Computed values

* amorphous In-Ga-Zn oxide (In:Ga:Zn = 10:1:1), O atom (bonded to 2 In and 2 Zn; 3.33 Å from the defect) at an O vacancy holding one H (charge +1; as H on metal; the missing O was bonded to 4 In; nearest metals In at 2.1 Å, In at 2.1 Å, In at 2.5 Å, In at 2.9 Å and Zn at 3.7 Å): HSE06 on r2SCAN geometries (remark: such values missed their lab check; a learned potential made the glass) quadrupole coupling C_Q of ¹⁷O 1.74 MHz
* amorphous ternary oxide containing indium and gallium in a mole ratio of 3 to 1, O atom (bonded to 4 In; 3.61 Å from the defect) at an O vacancy (charge 0; the missing O was bonded to 3 In and 1 Ga; nearest metals In at 1.7 Å, In at 2.0 Å, Ga at 2.4 Å, In at 2.7 Å and In at 3.6 Å): DFT-r2SCAN (remark: such values missed their lab check; a learned potential made the glass) quadrupole coupling C_Q of ¹⁷O 1.09 MHz, field-gradient asymmetry η 0.35
* amorphous Ga-Zn oxide (Ga:Zn = 1:2), O atom (bonded to 2 Ga and 1 Zn at 1.86 to 1.96 Å) (the higher in coupling of 2 such), defect-free, quenched sample 5: r2SCAN with semicore states (remark: such values missed their lab check; a learned potential made the glass; the sign means little, as η is near 1) quadrupole coupling C_Q of ¹⁷O 5.30 MHz
* amorphous ternary oxide containing gallium and zinc in a mole ratio of 1 to 1, O atom (bonded to 1 Ga and 3 Zn at 1.87 to 2.11 Å), pristine structure from quench run 7: LAK on r2SCAN geometries (remark: such values missed their lab check; a learned potential made the glass) quadrupole coupling C_Q of ¹⁷O 2.16 MHz
* non-crystalline In2O3, O atom (bonded to 3 In; 1.63 Å from the defect) at an O vacancy (charge +2; the missing O was bonded to 3 In; nearest metals In at 2.2 Å, In at 2.3 Å, In at 2.4 Å, In at 3.1 Å and In at 3.2 Å): HSE06 on r2SCAN geometries (remark: such values missed their lab check; a learned potential made the glass) quadrupole coupling C_Q of ¹⁷O 4.20 MHz
* non-crystalline Ga2O3, O atom (bonded to 3 Ga at 1.81 to 2.15 Å), pristine structure from quench run 6: LAK on r2SCAN geometries (remark: such values missed their lab check; a learned potential made the glass) quadrupole coupling C_Q of ¹⁷O 3.38 MHz
* amorphous ternary oxide containing indium and zinc in a mole ratio of 1 to 5, O atom (bonded to 4 Zn at 1.92 to 2.11 Å) (the higher in coupling of 2 such), pristine structure from quench run 6: LAK on r2SCAN geometries (remark: such values missed their lab check; a learned potential made the glass; the sign means little, as η is near 1) quadrupole coupling C_Q of ¹⁷O 2.37 MHz
* In-Ga-Zn oxide (amorphous, 1:1:4 metal atomic ratio), O atom (bonded to 2 In and 2 Zn at 1.99 to 2.40 Å), pristine structure from quench run 6: LAK on r2SCAN geometries (remark: such values missed their lab check; a learned potential made the glass) quadrupole coupling C_Q of ¹⁷O -2.33 MHz
* amorphous In-Ga oxide (In:Ga = 2:1), O atom (bonded to 2 In and 1 Ga; 2.63 Å from the defect) at an O vacancy holding one H (charge +1; as H on metal; the missing O was bonded to 4 In; nearest metals In at 2.0 Å, In at 2.3 Å, In at 2.4 Å, In at 2.5 Å and In at 3.3 Å): DFT-r2SCAN (remark: such values missed their lab check; a learned potential made the glass; includes a lasting rearrangement of the glass) quadrupole coupling C_Q of ¹⁷O 4.48 MHz, field-gradient asymmetry η 0.42
* amorphous Ga-Zn oxide (Ga:Zn = 2:1), O atom (of a hydroxyl; neighbours Ga at 1.99 Å (which has 5 O), Ga at 2.01 Å (5 O); H at 0.966 Å; 0.97 Å from the defect) at interstitial H (charge -1; as a hydroxyl; nearest metals Ga at 2.5 Å, Ga at 2.5 Å, Ga at 2.6 Å, Ga at 3.0 Å and Ga at 3.1 Å): LAK on r2SCAN geometries (remark: such values missed their lab check; a learned potential made the glass; metals trap two of the electrons; includes a lasting rearrangement of the glass) quadrupole coupling C_Q of ¹⁷O -7.34 MHz, field-gradient asymmetry η 0.35
* In-Ga-Zn oxide (amorphous, 2:1:3 metal atomic ratio), O atom (bonded to 3 In and 1 Zn; 3.18 Å from the defect) at an O vacancy holding one H (charge -1; as H on metal; the missing O was bonded to 2 In and 1 Ga; nearest metals Ga at 2.0 Å, In at 2.4 Å, In at 2.4 Å, Zn at 3.1 Å and Ga at 3.1 Å): HSE06 on r2SCAN geometries (remark: such values missed their lab check; a learned potential made the glass; it may ionize in a larger cell; metals trap two of the electrons, and in HSE06 such forms are almost never as stable as charge +1; includes a lasting rearrangement of the glass) quadrupole coupling C_Q of ¹⁷O -2.00 MHz
* amorphous ternary oxide containing gallium and zinc in a mole ratio of 5 to 1, O atom (bonded to 2 Ga and 1 Zn; 3.71 Å from the defect) at interstitial H (charge -1; as H on metal; nearest metals Ga at 1.7 Å, Ga at 1.9 Å, Ga at 2.7 Å, Ga at 3.3 Å and Ga at 3.4 Å): HSE06 on r2SCAN geometries (remark: such values missed their lab check; a learned potential made the glass; usually not the lowest form at this charge) quadrupole coupling C_Q of ¹⁷O 5.91 MHz
* In-Ga-Zn oxide (amorphous, 2:3:1 metal atomic ratio), O atom (bonded to 1 In, 2 Ga and 1 Zn; 3.74 Å from the defect) at interstitial H (charge +1; as a hydroxyl; nearest metals Ga at 2.5 Å, In at 2.6 Å, In at 2.6 Å, In at 2.8 Å and Zn at 3.2 Å): HSE06 on r2SCAN geometries (remark: such values missed their lab check; a learned potential made the glass; includes a lasting rearrangement of the glass) quadrupole coupling C_Q of ¹⁷O -1.39 MHz
* In-Ga-Zn oxide (amorphous, 4:1:1 metal atomic ratio), O atom (bonded to 3 In at 2.06 to 2.11 Å), pristine structure from quench run 5: r2SCAN with semicore states (remark: such values missed their lab check; a learned potential made the glass) quadrupole coupling C_Q of ¹⁷O 5.40 MHz
* amorphous ternary oxide containing indium and zinc in a mole ratio of 1 to 2, O atom (bonded to 4 Zn; 3.07 Å from the defect) at interstitial H (charge -1; as a hydroxyl; nearest metals Zn at 2.4 Å, Zn at 2.4 Å, In at 2.6 Å, In at 2.7 Å and Zn at 2.7 Å): LAK on r2SCAN geometries (remark: such values missed their lab check; a learned potential made the glass; it may ionize in a larger cell; metals trap two of the electrons, and in HSE06 such forms are almost never as stable as charge +1; includes a lasting rearrangement of the glass) quadrupole coupling C_Q of ¹⁷O -1.58 MHz
* In-Ga-Zn oxide (amorphous, 1:4:1 metal atomic ratio), O atom (bonded to 1 In and 2 Ga; 3.01 Å from the defect) at an O vacancy holding two H (charge +2; as one H on metal and a hydroxyl; the missing O was bonded to 1 In, 1 Ga and 1 Zn; nearest metals Ga at 2.1 Å, Zn at 2.2 Å, In at 2.7 Å, Ga at 2.8 Å and Zn at 3.1 Å): DFT-r2SCAN (remark: such values missed their lab check; a learned potential made the glass) quadrupole coupling C_Q of ¹⁷O 6.56 MHz, field-gradient asymmetry η 0.19
* In-Ga-Zn oxide (amorphous, 1:1:2 metal atomic ratio), O atom (bonded to 1 In and 3 Zn at 1.96 to 2.27 Å), pristine structure from quench run 7: LAK on r2SCAN geometries (remark: such values missed their lab check; a learned potential made the glass) quadrupole coupling C_Q of ¹⁷O -1.64 MHz
* In-Ga-Zn oxide (amorphous, 3:2:1 metal atomic ratio), O atom (bonded to 2 In and 2 Zn at 2.05 to 2.22 Å), pristine structure from quench run 5: r2SCAN with semicore states (remark: such values missed their lab check; a learned potential made the glass) quadrupole coupling C_Q of ¹⁷O 2.72 MHz
* In-Ga-Zn oxide (amorphous, 4:2:3 metal atomic ratio), O atom (bonded to 2 In and 1 Ga; 3.76 Å from the defect) at an O vacancy with one H 2.7 Å away (charge -1; as H on metal; the missing O was bonded to 1 In, 1 Ga and 1 Zn; the metals nearest to the vacant site are Zn at 1.8 Å, In at 1.8 Å, In at 2.8 Å, In at 2.9 Å and Ga at 3.1 Å): HSE06 on r2SCAN geometries (remark: such values missed their lab check; a learned potential made the glass; metals trap two of the electrons, and in HSE06 such forms are almost never as stable as charge +1) quadrupole coupling C_Q of ¹⁷O 6.39 MHz
* amorphous ternary oxide containing indium and gallium in a mole ratio of 1 to 5, O atom (bonded to 1 In and 2 Ga at 1.80 to 2.17 Å), pristine structure from quench run 4: LAK on r2SCAN geometries (remark: such values missed their lab check; a learned potential made the glass) quadrupole coupling C_Q of ¹⁷O -4.37 MHz
* amorphous ternary oxide containing indium and zinc in a mole ratio of 2 to 1, O atom (neighbours In at 2.04 Å (which has 6 O), In at 2.08 Å (5 O), In at 2.23 Å (3 O); 2.43 Å from the defect) at an O vacancy with one H 2.8 Å away (charge -1; as H on metal; the missing O was bonded to 3 In; the metals nearest to the vacant site are In at 1.4 Å, Zn at 2.0 Å, Zn at 2.4 Å, In at 2.5 Å and Zn at 3.2 Å): DFT-r2SCAN (remark: such values missed their lab check; a learned potential made the glass; the structure isn't a minimum in HSE06; it may ionize in a larger cell; metals trap two of the electrons, and in HSE06 such forms are almost never as stable as charge +1) quadrupole coupling C_Q of ¹⁷O 3.91 MHz, field-gradient asymmetry η 0.15
* amorphous InGaZnO4 quenched at 3 K/ps, O atom (bonded to 2 Ga and 1 Zn; 3.64 Å from the defect) at an O vacancy holding one H (charge +1; as H on metal; the missing O was bonded to 1 In, 1 Ga and 1 Zn; nearest metals Zn at 1.8 Å, In at 2.0 Å, Ga at 2.5 Å, Ga at 3.3 Å and In at 3.7 Å): DFT-r2SCAN (remark: such values missed their lab check; a learned potential made the glass) quadrupole coupling C_Q of ¹⁷O 5.09 MHz, field-gradient asymmetry η 0.64
* amorphous ternary oxide containing indium and gallium in a mole ratio of 1 to 2, O atom (bonded to 3 Ga; 3.13 Å from the defect) at an O vacancy (charge 0; the missing O was bonded to 2 In and 2 Ga; nearest metals In at 1.8 Å, Ga at 2.1 Å, Ga at 2.1 Å, In at 2.6 Å and Ga at 3.3 Å): HSE06 on r2SCAN geometries (remark: such values missed their lab check; a learned potential made the glass) quadrupole coupling C_Q of ¹⁷O 5.32 MHz
* In-Ga-Zn oxide (amorphous, 1:2:1 metal atomic ratio), O atom (bonded to 3 Ga; 3.58 Å from the defect) at an O vacancy (charge +2; the missing O was bonded to 1 In, 1 Ga and 1 Zn; nearest metals Zn at 2.5 Å, In at 2.8 Å, Ga at 2.9 Å, Ga at 3.2 Å and Zn at 3.3 Å): DFT-r2SCAN (remark: such values missed their lab check; a learned potential made the glass) quadrupole coupling C_Q of ¹⁷O 5.09 MHz, field-gradient asymmetry η 0.72
* amorphous In-Zn oxide (In:Zn = 5:1), O atom (bonded to 3 In and 1 Zn; 3.03 Å from the defect) at an O vacancy holding two H (charge 0; as two H on metals; the missing O was bonded to 3 In; nearest metals In at 1.8 Å, In at 2.3 Å, In at 2.4 Å, In at 3.1 Å and In at 3.3 Å): DFT-r2SCAN (remark: such values missed their lab check; a learned potential made the glass) quadrupole coupling C_Q of ¹⁷O 1.98 MHz, field-gradient asymmetry η 0.87
* In-Ga-Zn oxide (amorphous, 1:3:6 metal atomic ratio), O atom (bonded to 1 In, 1 Ga and 2 Zn; 2.61 Å from the defect) at interstitial H (charge -1; as H on metal; nearest metals Zn at 1.6 Å, Zn at 1.8 Å, Zn at 2.6 Å, Ga at 2.9 Å and Ga at 3.4 Å): LAK on r2SCAN geometries (remark: such values missed their lab check; a learned potential made the glass; usually not the lowest form at this charge; includes a lasting rearrangement of the glass) quadrupole coupling C_Q of ¹⁷O 2.33 MHz
* amorphous ternary oxide containing indium and zinc in a mole ratio of 1 to 1, O atom (bonded to 2 In and 2 Zn; 2.91 Å from the defect) at an O vacancy (charge +2; the missing O was bonded to 1 In and 2 Zn; nearest metals Zn at 2.1 Å, Zn at 2.1 Å, In at 2.5 Å, In at 3.4 Å and Zn at 3.5 Å): DFT-r2SCAN (remark: such values missed their lab check; a learned potential made the glass) quadrupole coupling C_Q of ¹⁷O 2.02 MHz, field-gradient asymmetry η 0.38
* amorphous Ga-Zn oxide (Ga:Zn = 1:5), O atom (bonded to 4 Zn; 2.77 Å from the defect) at an O vacancy (charge 0; the missing O was bonded to 4 Zn; nearest metals Zn at 1.6 Å, Zn at 1.7 Å, Zn at 1.9 Å, Zn at 2.4 Å and Zn at 3.1 Å): LAK on r2SCAN geometries (remark: such values missed their lab check; a learned potential made the glass) quadrupole coupling C_Q of ¹⁷O -2.62 MHz
* amorphous In-Ga-Zn oxide (In:Ga:Zn = 3:1:1), O atom (of a hydroxyl; neighbours In at 2.23 Å (which has 6 O), In at 2.24 Å (6 O), Zn at 2.34 Å (6 O); H at 0.974 Å; 0.97 Å from the defect) at interstitial H (charge +1; as a hydroxyl; nearest metals In at 2.4 Å, Zn at 2.5 Å, Zn at 2.6 Å, In at 2.6 Å and In at 2.6 Å): LAK on r2SCAN geometries (remark: such values missed their lab check; a learned potential made the glass) quadrupole coupling C_Q of ¹⁷O -6.16 MHz, field-gradient asymmetry η 0.11
* amorphous In-Ga-Zn oxide (In:Ga:Zn = 1:3:2), O atom (of a hydroxyl; neighbours In at 2.09 Å (which has 5 O), In at 2.16 Å (6 O); H at 0.986 Å; 0.99 Å from the defect) at interstitial H (charge +1; as a hydroxyl; nearest metals Ga at 2.4 Å, In at 2.5 Å, In at 2.5 Å, Zn at 2.7 Å and Ga at 2.9 Å): HSE06 on r2SCAN geometries (remark: such values missed their lab check; a learned potential made the glass) quadrupole coupling C_Q of ¹⁷O 7.06 MHz, field-gradient asymmetry η 0.31